* Si (elemental silicon), complex formed by a substitutional Zn atom and a substitutional In atom, charge 0, spin 1/2, about Cs symmetry, nucleus: Si with 4 Si at 2.35 to 2.36 Å, 3.79 Å from the atom with the most spin, mean of 2 alike: HSE06 hybrid DFT (remark: the cell is far too small for this state; the isotropic part lacks core polarization) isotropic ²⁹Si hyperfine coupling a -4.40 MHz, axial ²⁹Si hyperfine coupling b (A∥ = a + 2b) -3.27 MHz